Computed values

formula  space group  case  method  remark  result
cubic NbTa3  Fm-3m  -  HSEsol  -  density of states N(E) averaged over approximately EF ± 0.2 eV 1.148 states/eV per atom; mean Fermi velocity ⟨vF⟩ 6.601 10⁵ m/s
tetragonal Al3Fe4Si  P4/mmm  -  HSE06  doubtful: it relaxed to a cell whose proportions differ from the given one's by over 8%  density of states N(E) averaged over approximately EF ± 0.2 eV 0.219 states/eV per atom; spin polarisation in the vicinity of the Fermi level -18.58 %; largest atomic spin magnetic moment 2.956 Bohr magnetons
fluorite-type CoSi2  Fm-3m  +1% biaxial strain in the (110) plane  LDA  -  density of states N(E) averaged over approximately EF ± 0.2 eV 0.342 states/eV per atom; mean Fermi velocity ⟨vF⟩ 7.477 10⁵ m/s; elastic strain energy 2.520 meV atom⁻¹; average in-plane normal stress (+ tensile, − compressive) 3.148 GPa
cubic RuMoNbZr  F-43m  -  HSE06  -  density of states N(E) averaged over approximately EF ± 0.2 eV 0.686 states/eV per atom; mean Fermi velocity ⟨vF⟩ 4.782 10⁵ m/s; GH 92.79 GPa; Hill-averaged Young's modulus 243.2 GPa; elastic stiffness constant C11 414.9 GPa; elastic stiffness constant C12 113.9 GPa
cubic SnCu4Co  F-43m  -  r2SCAN  not the ground state  density of states N(E) averaged over approximately EF ± 0.2 eV 0.447 states/eV per atom; spin polarisation in the vicinity of the Fermi level -19.34 %; elastic stiffness constant C11 173.6 GPa; elastic stiffness constant C12 92.21 GPa; elastic stiffness constant C44 -759.5 GPa
orthorhombic PtMo  Amm2  -  HSE06  -  density of states N(E) averaged over approximately EF ± 0.2 eV 0.530 states/eV per atom
trigonal ZrTi3C2As2  P3m1  lattice fixed to that of Ti3TaC2As2  rSCAN  -  density of states N(E) averaged over approximately EF ± 0.2 eV 0.613 states/eV per atom
cubic SnMoNb6  Pm-3  -  r²SCAN+SOC  doubtful  density of states N(E) averaged over approximately EF ± 0.2 eV 0.610 states/eV per atom
tetragonal Al3Ir2Ca  P4/mmm  -  LDA  -  density of states N(E) averaged over approximately EF ± 0.2 eV 0.268 states/eV per atom
tetragonal Pd5ScP  P4/mmm  -  mBEEF  -  density of states N(E) averaged over approximately EF ± 0.2 eV 0.237 states/eV per atom
RuB2  Pmmn  +1% biaxial strain in the (100) plane  rev-vdW-DF2  -  density of states N(E) averaged over approximately EF ± 0.2 eV 0.214 states/eV per atom; elastic strain energy 3.504 meV atom⁻¹; average in-plane normal stress (+ tensile, − compressive) 6.465 GPa
ThCr2Si2-type LaCo2Si2  I4/mmm  -  PBEsol+SOC  -  density of states N(E) averaged over approximately EF ± 0.2 eV 0.780 states/eV per atom
tetragonal OsYGe3  I4mm  -  vdW-DF3-opt1  -  density of states N(E) averaged over approximately EF ± 0.2 eV 0.350 states/eV per atom
CoAuCu  P3m1  -  WC  -  density of states N(E) averaged over approximately EF ± 0.2 eV 0.966 states/eV per atom; mean Fermi velocity ⟨vF⟩ 3.370 10⁵ m/s; spin polarisation in the vicinity of the Fermi level -68.86 %; largest atomic spin magnetic moment 1.688 Bohr magnetons
orthorhombic AuInAg  Ima2  -  HSE06  -  density of states N(E) averaged over approximately EF ± 0.2 eV 0.252 states/eV per atom
Cu2Zn3O5  R3m  on the lattice of Cd2Zn3O5  LDA  -  density of states N(E) averaged over approximately EF ± 0.2 eV 0.655 states/eV per atom
triclinic SrBa3N4Br2  P1  lattice fixed to that of Ba3SrN4I2  r²SCAN+rVV10  -  density of states N(E) averaged over approximately EF ± 0.2 eV 0.485 states/eV per atom
TiS  P63/mmc  -  r2SCAN  -  density of states N(E) averaged over approximately EF ± 0.2 eV 0.617 states/eV per atom; mean Fermi velocity ⟨vF⟩ 2.746 10⁵ m/s
cubic Cu4PtLa  F-43m  -  LDA  -  density of states N(E) averaged over approximately EF ± 0.2 eV 0.502 states/eV per atom
rhombohedral Ga4Cu2Sc  R-3m  -  HSE06  -  density of states N(E) averaged over approximately EF ± 0.2 eV 0.223 states/eV per atom
orthorhombic PtRuO4  Cmmm  +1.2% biaxial strain parallel to (001)  r2SCAN  -  density of states N(E) averaged over approximately EF ± 0.2 eV 0.585 states/eV per atom; elastic strain energy 3.981 meV atom⁻¹; average in-plane normal stress (+ tensile, − compressive) 4.852 GPa
trigonal Cu4SSeTe2  P3m1  +3% biaxial strain parallel to (10-10)  SCAN+rVV10  -  density of states N(E) averaged over approximately EF ± 0.2 eV 0.719 states/eV per atom
tetragonal Ga2ZnV  P4/mmm  -  PBEsol  -  density of states N(E) averaged over approximately EF ± 0.2 eV 0.810 states/eV per atom; mean Fermi velocity ⟨vF⟩ 2.783 10⁵ m/s; spin polarisation in the vicinity of the Fermi level 45.68 %; GH 56.24 GPa; Hill-averaged Young's modulus 146.7 GPa; elastic stiffness constant C11 168.9 GPa
rhombohedral Pt3Si2  R-3m  lattice fixed to that of Co3Si2  r2SCAN  -  density of states N(E) averaged over approximately EF ± 0.2 eV 0.288 states/eV per atom
tetragonal Co3WTi4  P4/mmm  -  LDA  -  density of states N(E) averaged over approximately EF ± 0.2 eV 0.965 states/eV per atom
tetragonal Ga2Sr  I41/amd  -  HSEsol  -  density of states N(E) averaged over approximately EF ± 0.2 eV 0.483 states/eV per atom
tetragonal In4Sc3Hf  I4/mmm  -  optB88-vdW  -  density of states N(E) averaged over approximately EF ± 0.2 eV 0.995 states/eV per atom
orthorhombic NbHf2VC4  Pmmm  -  LDA  -  density of states N(E) averaged over approximately EF ± 0.2 eV 0.400 states/eV per atom
cubic AuPd6Pt  Fm-3m  -  optB86b-vdW  -  density of states N(E) averaged over approximately EF ± 0.2 eV 1.670 states/eV per atom
tetragonal AlGa2PBi2  I-4m2  -  r²SCAN+D3(BJ)  -  density of states N(E) averaged over approximately EF ± 0.2 eV 0.017 states/eV per atom
PbSiGe6  I-4  +1% biaxial strain in the (001) plane  r²SCAN+SOC  -  density of states N(E) averaged over approximately EF ± 0.2 eV 0.014 states/eV per atom; elastic strain energy 1.774 meV atom⁻¹; average in-plane normal stress (+ tensile, − compressive) 1.151 GPa
tetragonal PtHfZr  P4/nmm  -  AM05  -  density of states N(E) averaged over approximately EF ± 0.2 eV 0.516 states/eV per atom